DFT-r2SCAN run on AuTiS2 (space group R-3m) finished: computed bandgap energy = 0.00 eV
DFT-HSE06 run on silver isocyanate (space group P2₁/m) finished: computed bandgap energy = 4.45 eV
DFT-r2SCAN run on BiSO₄F (space group Pnma) finished: computed bandgap energy = 4.87 eV
r2SCAN+rVV10 run on Tl2BaPuCl8 (space group P2/m) finished: computed bandgap energy = 0.26 eV
DFT-HSE06 run on C₁₅H₁₄INO (space group P2₁) finished: computed bandgap energy = 3.50 eV
r2SCAN+rVV10 run on InNaK₂Sb₂ (space group Cmce) finished: computed bandgap energy = 1.08 eV
DFT-r2SCAN run on CaPaF6 (space group Fm-3m) finished: computed bandgap energy = 1.89 eV
DFT-HSE06 run on Sc₂Ni₂O₇ (space group Fd-3m) finished: computed bandgap energy = 2.00 eV
DFT-HSE06 run on IrCuPbO₅ (space group C2/c) finished: computed bandgap energy = 0.00 eV
DFT-HSE06 run on AmCuBa₂O₆ (space group I4/mmm) finished: computed bandgap energy = 1.93 eV
DFT-HSE06 run on CdTlNaCl₆ (space group P-31c) finished: computed bandgap energy = 3.59 eV
DFT-HSE06 run on Eu6UO12 (space group R-3) finished: computed bandgap energy = 3.20 eV
DFT-HSE06 run on Mn₃O₄F₂ (space group P-1) finished: computed bandgap energy = 1.30 eV
DFT-r2SCAN run on Pb2Nb2O3(SeO3)4 (space group C2/c) finished: computed bandgap energy = 3.05 eV [measured: Pb2Nb2O3(SeO3)4 (monoclinic): band gap = 3.15 eV]
DFT-HSE06 run on HgKCsCl₄ (space group P2₁/m) finished: computed bandgap energy = 4.16 eV
GW (G0W0@r2SCAN) run on AgSc5S8 (space group F-43m) finished: computed bandgap energy = 2.84 eV